DFT-r2SCAN run on Ir3Se8 in R-3 finished: formation energy = -0.4 eV/atom
r²SCAN+rVV10 run on Li3CaVN3 in R-3 finished: formation energy = -1.1 eV/atom
r²SCAN+U run on CoK2O4Sn in I-4 finished: volume = 16 Å³/atom
DFT-r2SCAN run on Ir4Ni3Os2 in P4/mmm finished: density = 18.77 g/cm³, cohesive energy = 6.50 eV/atom, states at Fermi level = 0.91 per eV per atom
DFT-PBE run on GaPt2Y in Pnma finished: density = 12.28 g/cm³, energy above competing phases = -7 meV/atom, cohesive energy = 5.52 eV/atom, states at Fermi level = 0.53 per eV per atom
DFT-PBE run on MnVO3 in R3c finished: volume = 10 Å³/atom
DFT-r2SCAN run on sodium gallate in Fd-3m finished: formation energy = -2.0 eV/atom
DFT-r2SCAN run on CuNiO(SO4) in C2/c finished: computed band gap = 1.0 eV
r²SCAN+rVV10 run on RaCd2P2 in I4/mmm finished: volume = 25 Å³/atom
DFT-r2SCAN run on Fe4K3S6 in Fmm2 finished: largest atomic moment = 3.24 μB, magnetisation = 0.04 T, lead of parallel spins over the best other order = -209 meV per magnetic atom
DFT-PBE run on Y3Mg2Al9 in Immm finished: net magnetic moment = 0.0 μB/atom
DFT-r2SCAN run on rhombohedral AgBiSe2 in R-3m finished: net magnetic moment = 0.0 μB/atom
r²SCAN+U run on AuV2F3 in I4/mmm finished: volume = 17 Å³/atom
r²SCAN+rVV10 run on Al3F12H6NaO2 in P6_3/mmc finished: volume = 10 Å³/atom
r²SCAN+rVV10 run on indium(I) tetrafluoroborate in I4_1/amd finished: density = 3.46 g/cm³, energy above competing phases = 40 meV/atom, cohesive energy = 4.78 eV/atom
DFT-r2SCAN run on BCsH4S4 in I-4 finished: formation energy = -0.5 eV/atom